- amorphous InGaZnO4 cooled from the melt at 270 K/ps, Ga atom (neighbours O at 1.86, 1.87, 1.88 and 1.89 Å; nearest metal Ga at 3.10 Å; 4.35 Å from the defect) at an O vacancy with one H 3.7 Å away (charge 0; as H on metal; the missing O was bonded to 2 In and 1 Ga; the metals nearest to the vacant site are In at 2.0 Å, Zn at 2.2 Å, Zn at 2.6 Å, Zn at 2.7 Å and Ga at 2.9 Å): r2SCAN (remark: a learned potential made the glass; it may ionize in a larger cell) l = 0 component of the spin population in the atom's PAW augmentation sphere 0.002 electrons, p-electron spin moment of the atom within its PAW sphere 0.001 electrons, d-orbital spin population in the atom's PAW sphere 0.000 electrons
- the reaction Ni(tmeda)Cl2* → NiCl2* + tmeda* on Ni/Si-terminated NiSi(111) precovered with 3.9 I per nm², 1.54 nm² cell, tmeda: tetramethylethylenediamine: harmonic transition-state theory on RPBE//rev-vdW-DF2 (remark: the path may rise further; only an estimate, as no saddle converged; may be too fast, as any rise to the separated fragments isn't counted; may be bound too weakly, as this method favours another spin; the reactant is unbound in this method, so this means little) lg(k_fwd/s⁻¹) at 200 °C 4.0, lg(k_fwd/s⁻¹) at 300 °C 5.4, lg(k_fwd/s⁻¹) at 400 °C 6.3
- the reaction Ru(C6H6)(chd)* → Ru(cyclo[CH2CHCHCHCHCH])(C6H6)* + H* on Al-terminated RuAl(100) precovered with 4.3 C2H5 per nm², 1.61 nm² cell, chd: 1,3-cyclohexadiene: r2SCAN+rVV10//rev-vdW-DF2 (remark: the same calculation in rev-vdW-DF2 missed its lab check on clean surfaces' barriers) transition-state energy relative to the adsorbed reactant 1.08 eV, energy of the activated complex relative to the reactant in the gas phase 0.42 eV, difference in gas-referenced transition-state energy between the covered and clean surfaces (covered − clean) 0.12 eV
- wurtzite GaN, B(Ga)–Be(Ga), charge 0, Cs symmetry, local vibrational mode: the 2nd highest of 11, shared by the defect's Be and B: r2SCAN isotopic shift Δν in the harmonic approximation (¹⁰B relative to ¹¹B at the B atom of the defect) 5.3 1/cm
- H-decorated Σ3(111)/[1-10] coherent twin GB in fcc-Al, interstitial solute, 7.24×10¹⁴ atoms/cm²: LAK + Landauer transport (remark: the same calculation in r2SCAN missed its lab check on pure metals' clean boundaries; the solute hardly binds there; the solute's site lies off the boundary plane; may not be converged) solute contribution to the specific grain boundary resistance 0.195 fΩ m², specific resistance 0.330 fΩ m², R̄ 31.2 %, G/A (Landauer) 0.9446 ×10¹⁵ S/m²
- elementary step *N2H4 → 2 *NH2 on Mo(321) in the presence of 3.6 preadsorbed N(CH3)2 species per nm², slab cell with a surface area of 1.11 nm²: RPBE//rev-vdW-DF2 transition-state energy relative to the adsorbed reactant 0.45 eV, reverse reaction barrier with respect to separately adsorbed products 3.41 eV, difference in gas-referenced transition-state energy between the covered and clean surfaces (covered − clean) 1.48 eV
- HfZrO4 (space group Pc), N(i), total magnetization (μB): 0 for q = +5, 1 for q = +4, metastable minimum for q = +5: DD-r2SCAN (remark: a lower electronic state was found; one charge is never the lowest (negative U); an unsure charge correction; a lower structure may be missing; such values missed their lab check) photoluminescence linewidth at 0 K for recombination of a conduction-band electron with the defect in charge state +5 0.51 eV
- the gas-phase protolysis SiBrI3 + HI → SiI4 + HBr: ωB97X-D3(BJ) entropy of activation at 298 K with respect to the free reactants (singlet channel, 1 bar standard state) -143.8 J/(mol K), zero-point vibrational energy contribution to the enthalpy of activation from separated reactants along the singlet path -1.4 kJ/mol
- gas-phase dissociative ionization e⁻ + Nb(NMe2)4 → Nb(NMe2)3 + NMe2⁺ (rearranged) + 2 e⁻: B2GP-PLYP-D3(BJ)//ωB97X-D3(BJ) (remark: not checked against measurements) thermochemical threshold at 0 K 9.43 eV
- product complex of the gas-phase ligand exchange Rh(acac)(cod) + SiH3N(CH3)2 → Rh(N(CH3)2)(cod) + SiH3OC(CH3)(CHC(CH3)(O)), singlet; acac: acetylacetonate, cod: 1,5-cyclooctadiene: r2SCAN-D4//ωB97X-D3(BJ) (remark: not checked against measurements) ΔH(298 K) relative to separated reactants -29.8 kJ/mol
- polar orthorhombic (Pca21) ZrO2 with La on 6.25% of the cation sites and Nb on 6.25% of the cation sites, (001) epitaxial film, 0% biaxial strain, alloy modeled by one Zr28La2Nb2O64 SQS, polarization reversal of 32 formula units along the lowest path found without constraints: HSE06 on r2SCAN+rVV10 geometries (remark: not checked against measurements) ferroelectric switching energy barrier 15.3 meV per formula unit
- charge-compensated In-doped tetragonal HfO2 (P42/nmc) with In on 6.25% of cation sites and vacancies on 1.56% of O sites, in-plane cell vectors of the polar phase's (111) plane scaled by 0% biaxial strain, own orientation of lowest energy, one special quasi-random Hf30In2O63 cell: HSE06 on r2SCAN+rVV10 geometries (remark: the same calculation in r2SCAN+rVV10 missed its lab check; the tetragonal cell is distorted, and is tetragonal only on average) ΔE relative to the polar Pca2_1 film 46.2 meV per formula unit